Simulation summary

compound, system, functional, remark, result
an O vacancy in amorphous Ga-Zn oxide (Ga:Zn = 1:1), 162-atom sample no. 4, DD-PBE0 + transition-state theory with r2SCAN prefactors, a learned potential made the glass; not checked against measurements; corrected for the glass's own relaxation, "lg(D / cm² s⁻¹) at 100 °C, Fermi level at EC, with trapping at charge 0 -42.8; lg(D / cm² s⁻¹) at 200 °C, Fermi level at EC, with trapping at charge 0 -33.6; lg(D / cm² s⁻¹) at 300 °C, Fermi level at EC, with trapping at charge 0 -27.6; lg(D / cm² s⁻¹) at 400 °C, Fermi level at EC, with trapping at charge 0 -23.3"
hydrogen interstitial defect in amorphous In-Ga-Zn oxide of metal composition In:Ga:Zn = 1:2:1, mean across samples, r2SCAN + transition-state theory, "a learned potential made the glass; the activation energy is too high, to judge by measurements", log₁₀(D / cm² s⁻¹) in charge state +1 at 100 °C -18.0; log₁₀(D / cm² s⁻¹) in charge state +1 at 200 °C -14.5; log₁₀(D / cm² s⁻¹) in charge state +1 at 300 °C -12.2; log₁₀(D / cm² s⁻¹) in charge state +1 at 400 °C -10.7
H_i in a-In-Hf-O (In:Hf = 5:1), mean across samples, HSE06 (relaxed in HSE06) + transition-state theory with r2SCAN prefactors, "a learned potential made the glass; the activation energy is too high, to judge by measurements on In-Ga-Zn oxides", log₁₀(D / cm² s⁻¹) in charge state +1 at 100 °C -18.0; log₁₀(D / cm² s⁻¹) in charge state +1 at 200 °C -14.4; log₁₀(D / cm² s⁻¹) in charge state +1 at 300 °C -12.1; log₁₀(D / cm² s⁻¹) in charge state +1 at 400 °C -10.4
H_i in a-In-Sn-O (In:Sn = 5:1), "155-atom cell, configuration 1", HSE06 (relaxed in HSE06) + transition-state theory with r2SCAN prefactors, "a learned potential made the glass; the activation energy is too high, to judge by measurements on In-Ga-Zn oxides", log₁₀(D / cm² s⁻¹) in charge state +1 at 100 °C -19.4; log₁₀(D / cm² s⁻¹) in charge state +1 at 200 °C -15.8; log₁₀(D / cm² s⁻¹) in charge state +1 at 300 °C -13.4; log₁₀(D / cm² s⁻¹) in charge state +1 at 400 °C -11.7
interstitial H in amorphous InGaZnO4 of low density (5.53 g/cm³), 168-atom sample no. 6, HISS + transition-state theory with r2SCAN prefactors, "a learned potential made the glass; the activation energy is too high, to judge by measurements", log₁₀(D / cm² s⁻¹) in charge state +1 at 100 °C -20.0
hydrogen interstitial defect in amorphous In-Ga-Zn oxide of metal composition In:Ga:Zn = 2:2:1, mean across samples, r2SCAN + transition-state theory, "a learned potential made the glass; the activation energy is too high, to judge by measurements", "lg(D / cm² s⁻¹) at 100 °C, Fermi level at EC, with trapping at charge -1 -17.0; lg(D / cm² s⁻¹) at 200 °C, Fermi level at EC, with trapping at charge -1 -13.8; lg(D / cm² s⁻¹) at 300 °C, Fermi level at EC, with trapping at charge -1 -11.7; lg(D / cm² s⁻¹) at 400 °C, Fermi level at EC, with trapping at charge -1 -10.2"
hydrogen interstitial defect in amorphous In-Ga-Zn oxide of metal composition In:Ga:Zn = 2:1:3, "162-atom cell, configuration 3", DD-PBE0 + transition-state theory with r2SCAN prefactors, "a learned potential made the glass; the activation energy is too high, to judge by measurements", log₁₀(D / cm² s⁻¹) in charge state +1 at 100 °C -16.7; log₁₀(D / cm² s⁻¹) in charge state +1 at 200 °C -13.4; log₁₀(D / cm² s⁻¹) in charge state +1 at 300 °C -11.2; log₁₀(D / cm² s⁻¹) in charge state +1 at 400 °C -9.7
hydrogen interstitial defect in amorphous In-Sn-Zn oxide of metal composition In:Sn:Zn = 4:1:1, "150-atom cell, configuration 1", r2SCAN + transition-state theory, "a learned potential made the glass; the activation energy is too high, to judge by measurements on In-Ga-Zn oxides", log₁₀(D / cm² s⁻¹) in charge state +1 at 100 °C -14.9; log₁₀(D / cm² s⁻¹) in charge state +1 at 200 °C -12.1; log₁₀(D / cm² s⁻¹) in charge state +1 at 300 °C -10.3; log₁₀(D / cm² s⁻¹) in charge state +1 at 400 °C -9.1
interstitial H in amorphous In-Ga-Zn oxide (In:Ga:Zn = 2:1:1), mean over samples, r2SCAN + transition-state theory, "a learned potential made the glass; the activation energy is too high, to judge by measurements", "lg(D / cm² s⁻¹) at 100 °C, Fermi level at EC, with trapping at charge -1 -17.8"
interstitial H in amorphous In-Ga-Zn oxide (In:Ga:Zn = 1:3:6), 154-atom sample no. 3, DD-PBE0 + transition-state theory with r2SCAN prefactors, "a learned potential made the glass; the activation energy is too high, to judge by measurements", "lg(D / cm² s⁻¹) at 300 °C, Fermi level at EC, with trapping at charge -1 -12.1"
interstitial H in amorphous In2O3 (in cells of 150 atoms), "150-atom cell, configuration 6", HSE06 + transition-state theory with r2SCAN prefactors, "a learned potential made the glass; the activation energy is too high, to judge by measurements on In-Ga-Zn oxides", log₁₀(D / cm² s⁻¹) in charge state +1 at 100 °C -20.6; log₁₀(D / cm² s⁻¹) in charge state +1 at 200 °C -16.4; log₁₀(D / cm² s⁻¹) in charge state +1 at 300 °C -13.7; log₁₀(D / cm² s⁻¹) in charge state +1 at 400 °C -11.8
H_i in a-In-W-O (In:W = 5:1), mean across samples, HSE06 + transition-state theory with r2SCAN prefactors, "a learned potential made the glass; the activation energy is too high, to judge by measurements on In-Ga-Zn oxides", "lg(D / cm² s⁻¹) at 100 °C, Fermi level at EC, with trapping at charge -1 -18.9; lg(D / cm² s⁻¹) at 200 °C, Fermi level at EC, with trapping at charge -1 -15.2; lg(D / cm² s⁻¹) at 300 °C, Fermi level at EC, with trapping at charge -1 -12.7; lg(D / cm² s⁻¹) at 400 °C, Fermi level at EC, with trapping at charge -1 -11.0"
an O vacancy in amorphous In-Ga-Zn oxide (In:Ga:Zn = 3:1:1), 168-atom sample no. 6, r2SCAN + transition-state theory, a learned potential made the glass; not checked against measurements, "lg(D / cm² s⁻¹) at 100 °C, Fermi level at EC, with trapping at charge 0 -20.0; lg(D / cm² s⁻¹) at 200 °C, Fermi level at EC, with trapping at charge 0 -15.9; lg(D / cm² s⁻¹) at 300 °C, Fermi level at EC, with trapping at charge 0 -13.4"
interstitial H in amorphous Ga-Zn oxide (Ga:Zn = 2:1), 168-atom sample no. 8, r2SCAN + transition-state theory, "a learned potential made the glass; the activation energy is too high, to judge by measurements", "lg(D / cm² s⁻¹) at 100 °C, Fermi level at EC, with trapping at charge -1 -17.4; lg(D / cm² s⁻¹) at 200 °C, Fermi level at EC, with trapping at charge -1 -14.0; lg(D / cm² s⁻¹) at 300 °C, Fermi level at EC, with trapping at charge -1 -11.8; lg(D / cm² s⁻¹) at 400 °C, Fermi level at EC, with trapping at charge -1 -10.3"
V_O in amorphous In-Ga-O (In:Ga = 1:2 at. ratio), "180-atom cell, configuration 4", HSE06 + transition-state theory with r2SCAN prefactors, a learned potential made the glass; not checked against measurements; corrected for the glass's own relaxation, "lg(D / cm² s⁻¹) at 100 °C, Fermi level at EC, with trapping at charge 0 -20.2; lg(D / cm² s⁻¹) at 200 °C, Fermi level at EC, with trapping at charge 0 -16.0; lg(D / cm² s⁻¹) at 300 °C, Fermi level at EC, with trapping at charge 0 -13.4; lg(D / cm² s⁻¹) at 400 °C, Fermi level at EC, with trapping at charge 0 -11.5"
oxygen vacancy in 1:4:1 amorphous In-Ga-Zn oxide (In:Ga:Zn cation ratio), "174-atom cell, configuration 6", HSE06 + transition-state theory with r2SCAN prefactors, a learned potential made the glass; not checked against measurements; corrected for the glass's own relaxation, log₁₀(D / cm² s⁻¹) in charge state +2 at 100 °C -24.1
hydrogen interstitial defect in amorphous In-Sn-Zn oxide of metal composition In:Sn:Zn = 3:1:2, "145-atom cell, configuration 2", HSE06 (relaxed in HSE06) + transition-state theory with r2SCAN prefactors, "a learned potential made the glass; the activation energy is too high, to judge by measurements on In-Ga-Zn oxides", log₁₀(D / cm² s⁻¹) in charge state +1 at 100 °C -15.1; log₁₀(D / cm² s⁻¹) in charge state +1 at 200 °C -12.4; log₁₀(D / cm² s⁻¹) in charge state +1 at 300 °C -10.6; log₁₀(D / cm² s⁻¹) in charge state +1 at 400 °C -9.4
H_i in a-In-Mg-O (In:Mg = 5:1), "145-atom cell, configuration 1", HSE06 + transition-state theory with r2SCAN prefactors, "a learned potential made the glass; the activation energy is too high, to judge by measurements on In-Ga-Zn oxides", log₁₀(D / cm² s⁻¹) in charge state +1 at 100 °C -19.1; log₁₀(D / cm² s⁻¹) in charge state +1 at 200 °C -15.6; log₁₀(D / cm² s⁻¹) in charge state +1 at 300 °C -13.3; log₁₀(D / cm² s⁻¹) in charge state +1 at 400 °C -11.7
H_i in a-Sn-Zn-O (Sn:Zn = 1:2), "154-atom cell, configuration 5", HSE06 (relaxed in HSE06) + transition-state theory with r2SCAN prefactors, "a learned potential made the glass; the activation energy is too high, to judge by measurements on In-Ga-Zn oxides", "lg(D / cm² s⁻¹) at 100 °C, Fermi level at EC, with trapping at charge -1 -15.6; lg(D / cm² s⁻¹) at 200 °C, Fermi level at EC, with trapping at charge -1 -12.6; lg(D / cm² s⁻¹) at 300 °C, Fermi level at EC, with trapping at charge -1 -10.7; lg(D / cm² s⁻¹) at 400 °C, Fermi level at EC, with trapping at charge -1 -9.3"
V_O in amorphous In-Zn-O (In:Zn = 1:2 at. ratio), mean across samples, HSE06 + transition-state theory with r2SCAN prefactors, a learned potential made the glass; not checked against measurements, "lg(D / cm² s⁻¹) at 100 °C, Fermi level at EC, with trapping at charge 0 -17.9; lg(D / cm² s⁻¹) at 200 °C, Fermi level at EC, with trapping at charge 0 -14.4"
oxygen vacancy in 5:1:3 amorphous In-Ga-Zn oxide (In:Ga:Zn cation ratio), "168-atom cell, configuration 2", DD-PBE0 + transition-state theory with r2SCAN prefactors, a learned potential made the glass; not checked against measurements; corrected for the glass's own relaxation, log₁₀(D / cm² s⁻¹) in charge state +2 at 100 °C -19.2; log₁₀(D / cm² s⁻¹) in charge state +2 at 200 °C -15.1
H_i in a-Ga-Zn-O (Ga:Zn = 1:2), mean across samples, HSE06 (relaxed in HSE06) + transition-state theory with r2SCAN prefactors, "a learned potential made the glass; the activation energy is too high, to judge by measurements", "lg(D / cm² s⁻¹) at 100 °C, Fermi level at EC, with trapping at charge -1 -18.9; lg(D / cm² s⁻¹) at 200 °C, Fermi level at EC, with trapping at charge -1 -15.2"
H_i in a-InGaSnZnO (In:Ga:Sn:Zn = 2:1:1:2), "145-atom cell, configuration 6", HISS + transition-state theory with r2SCAN prefactors, "a learned potential made the glass; the activation energy is too high, to judge by measurements on In-Ga-Zn oxides", log₁₀(D / cm² s⁻¹) in charge state +1 at 100 °C -23.2; log₁₀(D / cm² s⁻¹) in charge state +1 at 200 °C -18.4; log₁₀(D / cm² s⁻¹) in charge state +1 at 300 °C -15.2; log₁₀(D / cm² s⁻¹) in charge state +1 at 400 °C -13.0
an O vacancy in amorphous In-Ga-Zn oxide (In:Ga:Zn = 1:1:4), mean over samples, HISS + transition-state theory with r2SCAN prefactors, a learned potential made the glass; not checked against measurements, log₁₀(D / cm² s⁻¹) in charge state +2 at 100 °C -24.5
hydrogen interstitial defect in amorphous In-Ga-Zn oxide of metal composition In:Ga:Zn = 10:1:1, mean across samples, HSE06 + transition-state theory with r2SCAN prefactors, "a learned potential made the glass; the activation energy is too high, to judge by measurements", log₁₀(D / cm² s⁻¹) in charge state +1 at 100 °C -19.4; log₁₀(D / cm² s⁻¹) in charge state +1 at 200 °C -15.6; log₁₀(D / cm² s⁻¹) in charge state +1 at 300 °C -13.1; log₁₀(D / cm² s⁻¹) in charge state +1 at 400 °C -11.3